compound, space group, method, calculated electronic band gap [eV]
AgClF, C2/c, HSE06, 1.65
Bi2O2(SO4), C2/c, HSE06, 4.03
IrPdCuSn, F-43m, r²SCAN, 0.00
cesium iron plutonium chloride (CsFePuCl6), C2, HSE06, 3.42